Relaxed structures from a DFT study of H on N's site at the threading edge (a-type) dislocation in AlN (P63mc)

They can include metastable forms and reference structures, such as a clean host or a free molecule. Learned potentials proposed many of the starting structures, and made any amorphous part.

The defect in the perfect supercell (Al336HN335, charge +2), relaxed in r2SCAN:
672
Lattice="17.088 -18.8346 0 20.1949 18.8346 0 0 0 9.9566" pbc="T T T"
Al 18.643 -14.326 0.004
Al 4.682 -0.909 0.004
Al 35.71 -0.909 0.004
Al 16.938 -16.954 0.079
Al 1.554 -1.071 0.079
Al 3.259 1.881 0.079
N 17.101 -17.048 1.924
N 15.538 -14.353 1.887
N 21.747 -14.353 1.886
N 18.642 -14.348 1.895
N 10.876 -11.66 1.882
N 13.982 -11.66 1.884
N 17.089 -11.66 1.887
N 20.196 -11.66 1.887
N 23.303 -11.66 1.884
N 9.322 -8.969 1.881
N 12.428 -8.969 1.881
N 15.535 -8.969 1.882
N 18.642 -8.969 1.883
N 21.75 -8.969 1.882
N 24.856 -8.969 1.88
N 7.768 -6.279 1.883
N 10.875 -6.278 1.881
N 13.982 -6.278 1.88
N 17.089 -6.278 1.88
N 20.196 -6.278 1.88
N 23.303 -6.278 1.879
N 26.41 -6.278 1.879
N 29.517 -6.278 1.88
N 6.214 -3.588 1.887
N 9.322 -3.587 1.883
N 12.428 -3.587 1.88
N 15.535 -3.587 1.879
N 18.642 -3.587 1.878
N 21.749 -3.587 1.878
N 24.856 -3.587 1.878
N 27.963 -3.587 1.88
N 31.07 -3.587 1.883
N 1.554 -0.884 1.925
N 4.664 -0.898 1.895
N 7.768 -0.896 1.887
N 10.875 -0.896 1.882
N 13.982 -0.896 1.879
N 17.089 -0.896 1.878
N 20.196 -0.896 1.877
N 23.303 -0.896 1.878
N 26.41 -0.896 1.879
N 29.517 -0.896 1.882
N 32.623 -0.897 1.887
N 35.728 -0.898 1.895
N 3.096 1.787 1.924
N 6.212 1.793 1.886
N 9.321 1.794 1.884
N 12.428 1.794 1.88
N 15.536 1.794 1.878
N 18.643 1.794 1.877
N 21.749 1.794 1.877
N 24.856 1.794 1.878
N 27.963 1.794 1.88
N 31.071 1.794 1.884
N 34.18 1.793 1.887
N 7.766 4.483 1.886
N 10.874 4.484 1.881
N 13.982 4.485 1.879
N 17.089 4.485 1.878
N 20.196 4.485 1.878
N 23.303 4.485 1.878
N 26.41 4.485 1.879
N 29.518 4.484 1.882
N 32.626 4.483 1.886
N 9.321 7.174 1.881
N 12.428 7.175 1.88
N 15.535 7.175 1.879
N 18.643 7.176 1.879
N 21.75 7.176 1.879
N 24.856 7.176 1.88
N 27.964 7.175 1.881
N 10.875 9.865 1.88
N 13.982 9.866 1.88
N 17.089 9.866 1.88
N 20.196 9.867 1.881
N 23.303 9.867 1.881
N 26.41 9.866 1.881
N 15.536 12.556 1.882
N 18.643 12.557 1.884
N 21.749 12.559 1.886
N 24.856 12.557 1.884
N 17.089 15.247 1.887
N 20.197 15.25 1.886
N 23.302 15.25 1.887
Al 13.971 -15.241 2.481
Al 17.086 -15.21 2.495
Al 20.199 -15.209 2.495
Al 12.423 -12.552 2.474
Al 15.531 -12.542 2.478
Al 18.643 -12.533 2.482
Al 21.755 -12.541 2.478
Al 10.874 -9.864 2.471
Al 13.98 -9.859 2.472
Al 17.088 -9.854 2.474
Al 20.198 -9.853 2.474
Al 23.306 -9.858 2.472
Al 26.412 -9.863 2.47
Al 9.325 -7.177 2.471
Al 12.43 -7.173 2.47
Al 15.536 -7.169 2.47
Al 18.643 -7.168 2.47
Al 21.75 -7.169 2.47
Al 24.856 -7.172 2.469
Al 27.961 -7.175 2.469
Al 4.671 -4.497 2.478
Al 7.777 -4.491 2.474
Al 10.881 -4.486 2.471
Al 13.985 -4.482 2.469
Al 17.091 -4.48 2.468
Al 20.196 -4.48 2.468
Al 23.302 -4.481 2.468
Al 26.407 -4.484 2.469
Al 29.511 -4.487 2.47
Al 3.139 -1.815 2.495
Al 6.235 -1.805 2.482
Al 9.333 -1.797 2.474
Al 12.435 -1.794 2.47
Al 15.539 -1.792 2.468
Al 18.644 -1.792 2.467
Al 21.749 -1.792 2.467
Al 24.853 -1.793 2.468
Al 27.957 -1.795 2.47
Al 31.058 -1.798 2.474
Al 34.157 -1.806 2.482
Al 1.554 0.897 2.542
Al 4.696 0.881 2.495
Al 7.784 0.895 2.478
Al 10.884 0.897 2.471
Al 13.987 0.897 2.469
Al 17.091 0.898 2.467
Al 20.196 0.897 2.467
Al 23.301 0.897 2.467
Al 26.405 0.897 2.469
Al 29.508 0.896 2.472
Al 32.607 0.894 2.478
Al 35.696 0.881 2.495
Al 6.226 3.594 2.481
Al 9.33 3.59 2.474
Al 12.433 3.588 2.47
Al 15.538 3.587 2.468
Al 18.643 3.587 2.467
Al 21.748 3.587 2.467
Al 24.854 3.587 2.468
Al 27.958 3.587 2.47
Al 31.062 3.589 2.474
Al 7.774 6.284 2.474
Al 10.879 6.28 2.47
Al 13.984 6.278 2.469
Al 17.089 6.276 2.468
Al 20.195 6.276 2.468
Al 23.302 6.276 2.469
Al 26.408 6.277 2.469
Al 29.513 6.279 2.471
Al 12.429 8.968 2.469
Al 15.534 8.966 2.469
Al 18.641 8.964 2.47
Al 21.749 8.964 2.47
Al 24.856 8.965 2.47
Al 27.963 8.967 2.47
Al 13.978 11.656 2.47
Al 17.084 11.653 2.472
Al 20.194 11.651 2.474
Al 23.304 11.651 2.474
Al 26.414 11.653 2.472
Al 15.526 14.343 2.474
Al 18.632 14.337 2.478
Al 21.749 14.338 2.481
Al 20.165 17.019 2.495
N 13.985 -15.248 4.381
N 17.086 -15.232 4.382
N 20.199 -15.232 4.382
N 12.43 -12.557 4.374
N 15.535 -12.553 4.377
N 18.642 -12.554 4.38
N 21.75 -12.553 4.377
N 10.876 -9.866 4.371
N 13.983 -9.864 4.372
N 17.089 -9.864 4.373
N 20.196 -9.864 4.373
N 23.302 -9.864 4.371
N 26.409 -9.866 4.37
N 9.323 -7.176 4.371
N 12.429 -7.175 4.37
N 15.536 -7.174 4.37
N 18.643 -7.174 4.37
N 21.749 -7.174 4.369
N 24.856 -7.175 4.369
N 27.962 -7.175 4.369
N 4.664 -4.487 4.377
N 7.77 -4.485 4.373
N 10.876 -4.485 4.37
N 13.983 -4.484 4.369
N 17.089 -4.484 4.368
N 20.196 -4.484 4.367
N 23.302 -4.484 4.367
N 26.409 -4.484 4.368
N 29.515 -4.485 4.37
N 3.12 -1.804 4.382
N 6.217 -1.795 4.38
N 9.323 -1.795 4.373
N 12.429 -1.794 4.369
N 15.536 -1.793 4.368
N 18.643 -1.793 4.367
N 21.749 -1.793 4.367
N 24.856 -1.794 4.367
N 27.962 -1.794 4.369
N 31.069 -1.795 4.373
N 34.175 -1.795 4.38
N 4.676 0.892 4.382
N 7.771 0.896 4.377
N 10.876 0.896 4.371
N 13.982 0.897 4.368
N 17.089 0.897 4.367
N 20.196 0.898 4.366
N 23.303 0.897 4.367
N 26.409 0.897 4.368
N 29.516 0.896 4.371
N 32.62 0.896 4.377
N 35.716 0.892 4.382
N 6.212 3.586 4.381
N 9.321 3.587 4.373
N 12.428 3.587 4.369
N 15.535 3.588 4.367
N 18.642 3.588 4.367
N 21.749 3.588 4.367
N 24.857 3.588 4.368
N 27.964 3.588 4.37
N 31.071 3.587 4.373
N 7.767 6.278 4.373
N 10.874 6.278 4.37
N 13.981 6.278 4.368
N 17.089 6.279 4.368
N 20.196 6.279 4.368
N 23.303 6.279 4.368
N 26.41 6.279 4.369
N 29.518 6.278 4.371
N 12.428 8.969 4.369
N 15.535 8.969 4.369
N 18.642 8.97 4.369
N 21.749 8.97 4.37
N 24.857 8.97 4.37
N 27.964 8.969 4.37
N 13.981 11.659 4.37
N 17.088 11.659 4.371
N 20.196 11.661 4.373
N 23.303 11.661 4.373
N 26.411 11.659 4.372
N 15.534 14.349 4.373
N 18.64 14.348 4.377
N 21.749 14.353 4.381
N 20.184 17.03 4.382
N 1.554 0.897 4.498
Al 17.02 -17.001 4.938
Al 1.554 -0.977 4.938
Al 3.177 1.834 4.938
Al 15.518 -14.329 4.974
Al 18.643 -14.328 4.976
Al 21.768 -14.329 4.973
Al 10.87 -11.657 4.961
Al 13.975 -11.649 4.963
Al 17.086 -11.646 4.966
Al 20.2 -11.645 4.966
Al 23.311 -11.649 4.963
Al 9.322 -8.97 4.96
Al 12.427 -8.965 4.96
Al 15.534 -8.961 4.961
Al 18.643 -8.96 4.961
Al 21.752 -8.961 4.96
Al 24.859 -8.964 4.959
Al 7.772 -6.284 4.961
Al 10.878 -6.279 4.96
Al 13.983 -6.275 4.959
Al 17.09 -6.273 4.959
Al 20.197 -6.273 4.958
Al 23.303 -6.274 4.958
Al 26.409 -6.277 4.958
Al 29.514 -6.28 4.959
Al 6.225 -3.597 4.966
Al 9.329 -3.591 4.962
Al 12.433 -3.587 4.959
Al 15.538 -3.585 4.958
Al 18.643 -3.584 4.957
Al 21.749 -3.585 4.957
Al 24.854 -3.586 4.957
Al 27.959 -3.588 4.958
Al 31.062 -3.592 4.961
Al 4.68 -0.908 4.976
Al 7.782 -0.9 4.966
Al 10.884 -0.897 4.961
Al 13.987 -0.896 4.958
Al 17.091 -0.895 4.956
Al 20.196 -0.895 4.956
Al 23.301 -0.896 4.956
Al 26.405 -0.897 4.958
Al 29.508 -0.898 4.96
Al 32.609 -0.901 4.966
Al 35.711 -0.908 4.976
Al 6.242 1.799 4.974
Al 9.335 1.796 4.963
Al 12.436 1.795 4.959
Al 15.539 1.794 4.957
Al 18.643 1.794 4.956
Al 21.748 1.794 4.956
Al 24.853 1.794 4.957
Al 27.956 1.794 4.959
Al 31.056 1.795 4.963
Al 34.15 1.799 4.974
Al 7.78 4.491 4.964
Al 10.882 4.487 4.96
Al 13.985 4.485 4.958
Al 17.09 4.484 4.957
Al 20.196 4.483 4.956
Al 23.301 4.483 4.957
Al 26.406 4.484 4.958
Al 29.51 4.486 4.96
Al 32.612 4.49 4.965
Al 9.327 7.179 4.96
Al 12.431 7.175 4.958
Al 15.536 7.173 4.957
Al 18.642 7.172 4.957
Al 21.749 7.171 4.958
Al 24.855 7.172 4.958
Al 27.961 7.174 4.959
Al 10.876 9.867 4.958
Al 13.981 9.863 4.958
Al 17.087 9.86 4.959
Al 20.195 9.858 4.96
Al 23.303 9.859 4.96
Al 26.411 9.86 4.96
Al 18.637 12.544 4.963
Al 21.749 12.543 4.965
Al 24.861 12.544 4.963
Al 15.53 12.55 4.961
Al 17.078 15.237 4.966
Al 20.186 15.221 4.974
Al 23.312 15.221 4.974
N 17.069 -17.029 6.862
N 15.538 -14.351 6.875
N 18.642 -14.354 6.876
N 21.747 -14.351 6.874
N 10.876 -11.66 6.861
N 13.982 -11.66 6.863
N 17.089 -11.66 6.865
N 20.195 -11.66 6.865
N 23.303 -11.66 6.863
N 9.322 -8.969 6.86
N 12.428 -8.969 6.86
N 15.535 -8.969 6.861
N 18.642 -8.969 6.861
N 21.749 -8.969 6.86
N 24.856 -8.969 6.859
N 7.768 -6.278 6.861
N 10.875 -6.278 6.86
N 13.982 -6.278 6.859
N 17.089 -6.278 6.858
N 20.196 -6.278 6.858
N 23.303 -6.278 6.857
N 26.41 -6.278 6.857
N 29.517 -6.278 6.858
N 6.214 -3.587 6.866
N 9.322 -3.587 6.861
N 12.428 -3.587 6.859
N 15.535 -3.587 6.857
N 18.642 -3.587 6.857
N 21.749 -3.587 6.856
N 24.856 -3.587 6.857
N 27.963 -3.587 6.858
N 31.07 -3.588 6.861
N 1.554 -0.921 6.862
N 4.658 -0.895 6.876
N 7.767 -0.897 6.865
N 10.875 -0.897 6.86
N 13.982 -0.896 6.857
N 17.089 -0.896 6.856
N 20.196 -0.896 6.856
N 23.303 -0.896 6.856
N 26.41 -0.896 6.857
N 29.517 -0.896 6.86
N 32.624 -0.897 6.865
N 35.734 -0.895 6.876
Al 1.554 0.897 6.907
N 3.128 1.806 6.862
N 6.212 1.792 6.874
N 9.322 1.794 6.863
N 12.429 1.794 6.859
N 15.536 1.794 6.857
N 18.643 1.794 6.856
N 21.749 1.794 6.856
N 24.856 1.794 6.857
N 27.963 1.794 6.859
N 31.07 1.794 6.863
N 34.179 1.792 6.874
N 7.767 4.484 6.864
N 10.874 4.484 6.86
N 13.982 4.485 6.857
N 17.089 4.485 6.856
N 20.196 4.485 6.856
N 23.303 4.485 6.857
N 26.41 4.485 6.858
N 29.517 4.484 6.86
N 32.625 4.484 6.865
N 9.321 7.175 6.86
N 12.428 7.175 6.858
N 15.535 7.175 6.857
N 18.643 7.176 6.857
N 21.75 7.176 6.858
N 24.856 7.176 6.858
N 27.964 7.175 6.859
N 10.875 9.866 6.858
N 13.982 9.866 6.858
N 17.089 9.866 6.859
N 20.196 9.867 6.86
N 23.303 9.867 6.86
N 26.41 9.866 6.86
N 15.536 12.556 6.86
N 18.643 12.556 6.863
N 21.749 12.558 6.864
N 24.856 12.556 6.863
N 17.089 15.248 6.865
N 20.195 15.25 6.874
N 23.303 15.25 6.875
Al 10.874 -9.864 7.449
Al 23.306 -9.858 7.449
Al 26.412 -9.863 7.448
Al 9.325 -7.177 7.449
Al 12.43 -7.173 7.449
Al 15.536 -7.169 7.448
Al 18.643 -7.168 7.448
Al 21.75 -7.169 7.448
Al 24.856 -7.171 7.447
Al 27.961 -7.175 7.447
Al 10.881 -4.486 7.449
Al 13.985 -4.482 7.448
Al 17.091 -4.48 7.447
Al 20.196 -4.48 7.446
Al 23.302 -4.481 7.446
Al 26.407 -4.484 7.447
Al 29.511 -4.487 7.448
Al 12.435 -1.794 7.448
Al 15.539 -1.792 7.446
Al 18.644 -1.792 7.445
Al 21.749 -1.792 7.445
Al 24.853 -1.793 7.446
Al 27.957 -1.795 7.448
Al 10.884 0.897 7.449
Al 13.987 0.897 7.447
Al 17.091 0.898 7.445
Al 20.196 0.897 7.445
Al 23.301 0.897 7.445
Al 26.405 0.896 7.447
Al 29.508 0.896 7.449
Al 12.433 3.588 7.448
Al 15.538 3.587 7.446
Al 18.643 3.587 7.445
Al 21.748 3.587 7.446
Al 24.854 3.587 7.446
Al 27.958 3.587 7.448
Al 10.879 6.28 7.449
Al 13.984 6.278 7.447
Al 17.089 6.276 7.446
Al 20.195 6.276 7.446
Al 23.302 6.276 7.447
Al 26.408 6.277 7.448
Al 29.513 6.279 7.449
Al 12.429 8.968 7.447
Al 15.534 8.966 7.447
Al 18.641 8.964 7.448
Al 21.749 8.964 7.449
Al 24.857 8.965 7.449
Al 27.963 8.967 7.449
Al 13.978 11.656 7.448
Al 17.084 11.653 7.45
Al 13.972 -15.241 7.456
Al 17.086 -15.227 7.457
Al 20.199 -15.227 7.457
Al 12.424 -12.551 7.452
Al 15.531 -12.542 7.453
Al 18.643 -12.538 7.456
Al 21.754 -12.541 7.453
Al 13.98 -9.859 7.45
Al 17.089 -9.854 7.451
Al 20.197 -9.854 7.451
Al 4.671 -4.496 7.453
Al 7.777 -4.49 7.452
Al 3.123 -1.806 7.457
Al 6.23 -1.802 7.456
Al 9.332 -1.797 7.451
Al 31.059 -1.798 7.451
Al 34.161 -1.803 7.456
Al 4.68 0.89 7.457
Al 7.784 0.894 7.453
Al 32.608 0.893 7.453
Al 35.712 0.889 7.457
Al 6.226 3.594 7.456
Al 9.33 3.59 7.451
Al 31.062 3.589 7.451
Al 7.774 6.284 7.451
Al 20.193 11.651 7.451
Al 23.304 11.652 7.452
Al 26.414 11.653 7.45
Al 15.526 14.344 7.451
Al 18.632 14.338 7.453
Al 21.749 14.338 7.456
Al 20.18 17.028 7.457
N 10.877 -9.866 9.349
N 13.984 -9.865 9.35
N 23.301 -9.865 9.349
N 26.408 -9.867 9.348
N 9.323 -7.175 9.349
N 12.43 -7.175 9.348
N 15.536 -7.175 9.348
N 18.643 -7.174 9.348
N 21.749 -7.174 9.347
N 24.855 -7.175 9.347
N 27.962 -7.176 9.347
N 10.876 -4.485 9.349
N 13.983 -4.484 9.347
N 17.089 -4.484 9.346
N 20.196 -4.484 9.346
N 23.302 -4.484 9.346
N 26.409 -4.484 9.346
N 29.515 -4.485 9.348
N 12.429 -1.794 9.348
N 15.536 -1.793 9.346
N 18.643 -1.793 9.345
N 21.749 -1.793 9.345
N 24.856 -1.793 9.346
N 27.963 -1.794 9.347
N 10.875 0.896 9.349
N 13.982 0.897 9.346
N 17.089 0.897 9.345
N 20.196 0.898 9.345
N 23.303 0.897 9.345
N 26.41 0.897 9.347
N 29.517 0.896 9.349
N 12.427 3.587 9.348
N 15.535 3.588 9.346
N 18.642 3.588 9.345
N 21.75 3.588 9.345
N 24.857 3.588 9.346
N 27.964 3.587 9.348
N 10.873 6.277 9.348
N 13.981 6.278 9.347
N 17.089 6.279 9.346
N 20.196 6.279 9.346
N 23.303 6.279 9.346
N 26.411 6.279 9.347
N 29.519 6.277 9.349
N 12.427 8.968 9.347
N 15.535 8.969 9.347
N 18.642 8.97 9.348
N 21.75 8.971 9.348
N 24.857 8.97 9.348
N 27.964 8.969 9.348
N 13.981 11.659 9.348
N 17.088 11.66 9.349
N 13.988 -15.25 9.358
N 17.1 -15.258 9.364
N 20.185 -15.257 9.364
N 12.432 -12.558 9.352
N 15.54 -12.554 9.353
N 18.642 -12.559 9.356
N 21.745 -12.554 9.353
N 17.09 -9.865 9.351
N 20.195 -9.865 9.351
N 4.665 -4.482 9.353
N 7.77 -4.484 9.351
N 3.105 -1.779 9.364
N 6.212 -1.792 9.357
N 9.322 -1.795 9.351
N 31.07 -1.795 9.351
N 34.179 -1.792 9.356
N 4.647 0.892 9.364
N 7.768 0.892 9.353
N 32.624 0.892 9.353
N 35.745 0.892 9.364
N 6.209 3.584 9.357
N 9.319 3.586 9.351
N 31.073 3.586 9.351
N 7.765 6.277 9.351
N 20.196 11.663 9.351
N 23.303 11.663 9.351
N 26.411 11.66 9.35
N 15.534 14.35 9.351
N 18.639 14.352 9.353
N 21.749 14.357 9.358
N 20.199 17.056 9.364
H 1.554 0.897 9.56
Al 15.513 -14.323 9.948
Al 21.772 -14.323 9.948
Al 10.871 -11.657 9.939
Al 13.975 -11.649 9.942
Al 17.088 -11.645 9.945
Al 20.198 -11.644 9.945
Al 23.31 -11.649 9.941
Al 9.322 -8.97 9.938
Al 12.427 -8.965 9.938
Al 15.535 -8.961 9.939
Al 18.643 -8.959 9.94
Al 21.752 -8.961 9.939
Al 24.859 -8.964 9.937
Al 7.773 -6.283 9.94
Al 10.878 -6.279 9.938
Al 13.983 -6.275 9.937
Al 17.09 -6.273 9.937
Al 20.197 -6.272 9.937
Al 23.303 -6.274 9.936
Al 26.409 -6.277 9.936
Al 29.513 -6.28 9.937
Al 6.226 -3.596 9.945
Al 9.33 -3.591 9.94
Al 12.433 -3.587 9.937
Al 15.538 -3.585 9.936
Al 18.643 -3.584 9.935
Al 21.749 -3.584 9.935
Al 24.854 -3.586 9.935
Al 27.959 -3.588 9.937
Al 31.062 -3.592 9.94
Al 7.782 -0.902 9.945
Al 10.883 -0.898 9.939
Al 13.986 -0.896 9.936
Al 17.091 -0.895 9.935
Al 20.196 -0.895 9.934
Al 23.301 -0.896 9.935
Al 26.405 -0.897 9.936
Al 29.508 -0.899 9.939
Al 32.61 -0.903 9.945
Al 6.25 1.8 9.948
Al 9.335 1.795 9.941
Al 12.435 1.795 9.937
Al 15.539 1.794 9.935
Al 18.643 1.794 9.934
Al 21.748 1.794 9.934
Al 24.853 1.794 9.935
Al 27.957 1.794 9.937
Al 31.057 1.794 9.941
Al 34.142 1.8 9.948
Al 7.78 4.491 9.943
Al 10.881 4.487 9.938
Al 13.985 4.485 9.936
Al 17.09 4.484 9.935
Al 20.196 4.483 9.935
Al 23.301 4.483 9.935
Al 26.406 4.484 9.936
Al 29.511 4.486 9.939
Al 32.612 4.49 9.944
Al 9.326 7.179 9.938
Al 12.431 7.175 9.937
Al 15.536 7.173 9.936
Al 18.642 7.172 9.936
Al 21.749 7.172 9.936
Al 24.855 7.172 9.937
Al 27.961 7.174 9.937
Al 10.876 9.866 9.937
Al 13.981 9.863 9.937
Al 17.087 9.86 9.937
Al 20.195 9.859 9.938
Al 23.303 9.859 9.939
Al 26.411 9.861 9.938
Al 18.637 12.544 9.941
Al 21.749 12.543 9.943
Al 24.861 12.545 9.942
Al 15.53 12.551 9.939
Al 17.077 15.238 9.945
Al 20.184 15.214 9.948
Al 23.315 15.214 9.948
